MgSb2O6 (space group P-31m) by NEVPT2 → Ni²⁺ ³T_1(F) absorption band energy 1.13 eV, E(³T_1(P)) of Ni²⁺ 2.88 eV